Calculated properties

According to r2SCAN on HSE06 geometries, Re on Si's site in 4H-SiC [P63mc] (4H polytype, charge +2, spin 1/2, on the quasi-cubic site of Si, about C1 symmetry, nucleus: Re with 4 C at 1.94 to 1.95 Å, part of the defect and with the most spin) (remark: transition-metal guests' couplings missed their lab check; the orbital term is left out, and may be large) has an axial ¹⁸⁷Re hyperfine coupling b (A∥ = a + 2b) of -135 MHz.

According to binary-encounter-Bethe (BEB) theory on G0W0 levels//ωB97X-D3(BJ), gaseous Sc(OH) (name: hydroxoscandium) (remark: not checked against measurements; spin-contaminated) has a total electron-impact ionization cross section at 8 eV of 0.945 Å², a total electron-impact ionization cross section at 10 eV of 1.86 Å², a total electron-impact ionization cross section at 12 eV of 2.57 Å², a total electron-impact ionization cross section at 15 eV of 3.69 Å², a total electron-impact ionization cross section at 20 eV of 5.04 Å² and a total electron-impact ionization cross section at 30 eV of 6.47 Å².